Crystal, Space group, Case, Theory, Result, expt.
ordered BaHf0.5Zr0.5O3, P4/mmm, "substitutional Sr impurity at the Ba site, 1 in 6", r2SCAN, lattice constant a 4.175 Å; lattice constant c 8.352 Å; mean distance from the doped site to its 12 nearest neighbours 2.930 Å; change in volume per atom -0.671 %, -
H2O4SiZn, Pm, "substitutional Sb impurity at the Si site, 1 in 4", PBEsol, lattice constant a 4.380 Å; lattice constant b 2.932 Å; lattice constant c 4.963 Å; mean distance from the doped site to its 6 nearest neighbours 2.134 Å; change in volume per atom 7.707 %, -
ordered Hf0.5Zr0.5S1.5Te0.5, P3m1, "substitutional Nb impurity at the Hf site, 1 in 4", r²SCAN+D3(BJ), lattice constant a 3.681 Å; lattice constant c 12.26 Å; mean distance from the doped site to its 6 nearest neighbours 2.521 Å; change in volume per atom -1.842 %, -
Ti2HfCN2, P3m1, "Na substituting for Hf, 1 in 4", PBE, lattice constant a 3.096 Å; lattice constant c 7.623 Å; mean distance from the doped site to its 6 nearest neighbours 2.325 Å; change in volume per atom -0.238 %, -
O2Si, C2, "substitutional Ga impurity at the Si site (site 2 of 3), 1 in 8", PBEsol, lattice constant a 7.720 Å; lattice constant b 12.25 Å; lattice constant c 4.989 Å; mean distance from the doped site to its 4 nearest neighbours 1.815 Å; change in volume per atom 2.989 %, -
ordered Mg0.5Zn0.5O, Cm, "substitutional Mn impurity at the Zn site (site 2 of 3), 1 in 6", PBEsol, lattice constant a 16.92 Å; lattice constant b 3.276 Å; lattice constant c 5.162 Å; mean distance from the doped site to its 4 nearest neighbours 2.025 Å; change in volume per atom 0.768 %, -
ordered Hf0.5Ti0.5GeSi, F222, -, PBEsol, lattice constant a 4.994 Å; lattice constant b 8.542 Å; lattice constant c 8.792 Å; density 7.577 g/cm³; mean distance to the nearest neighbour 2.616 Å; shortest distance between two atoms 2.604 Å, -
ordered Ga0.5Al0.5N, P3m1, "substitutional Pb impurity at the Al site (site 2 of 2), 1 in 8", PBEsol, lattice constant a 3.185 Å; lattice constant c 10.36 Å; mean distance from the doped site to its 4 nearest neighbours 2.215 Å; change in volume per atom 4.258 %, -
Ir3O8W, Cmmm, "substitutional As impurity at the O site (site 1 of 3), 1 in 16", PBE, lattice constant a 6.745 Å; lattice constant b 6.539 Å; lattice constant c 6.419 Å; mean distance from the doped site to its 3 nearest neighbours 2.219 Å; change in volume per atom 5.359 %, -
graphite (C), P63/mmc, -, rev-vdW-DF2, lattice constant a 2.466 Å; lattice constant c 6.615 Å, "a = 2.47, c = 6.724 Å (2H graphite, X-ray powder diffraction)"
ordered Cd0.5Mg0.5Cl2, I-4, "substitutional In impurity at the Cd site, 1 in 5", PBEsol, lattice constant a 5.557 Å; lattice constant c 11.24 Å; mean distance from the doped site to its 4 nearest neighbours 2.614 Å; change in volume per atom 0.503 %, -
CaO6Sc2Sn, R3, -, PBE, lattice constant a 5.499 Å; lattice constant c 14.68 Å, -
MnSe, C2/m, under +2% of biaxial strain in the (11-20) plane, PBEsol, lattice constant a 6.596 Å; lattice constant b 3.695 Å; lattice constant c 3.813 Å, -
ordered Ga0.2Al0.8As0.6Sb0.4, Cm, -, r2SCAN, lattice constant a 7.194 Å; lattice constant b 20.75 Å; lattice constant c 4.155 Å, -
AlBiLaO6Sc, R3, -, LDA, lattice constant a 5.486 Å; lattice constant c 13.50 Å, -
ordered Mg0.25Cd0.5Zn0.25Se, R3m, "substitutional As impurity at the Se site (next to 3 Cd and 1 Mg), 6.25% As", PBEsol, lattice constant a 4.174 Å; lattice constant c 41.61 Å; mean distance from the doped site to its 4 nearest neighbours 2.582 Å; change in volume per atom -0.147 %, -